Computed values

Within DFT-PBEsol, orthorhombic Ba4Zn4SiGePb2 in Imm2, no. 44 is found to have a DOS within ~0.4 eV of EF of 0.421 states/eV per atom, a Voigt–Reuss–Hill shear modulus of 25.55 GPa, a Hill Young's modulus EH of 63.44 GPa, a maximum phonon frequency at Γ (simulation cell) of 233.6 cm⁻¹, a Ba2Zn2SiPb–Ba2Zn2GePb mixing energy (P-6m2 endmembers as reference) of -0.192 meV atom⁻¹ and a Poisson's ratio νH in the Hill approximation of 0.241.
BaP2 in I41/amd was studied in AM05, where its cell volume per atom equals 24 Å³ per atom.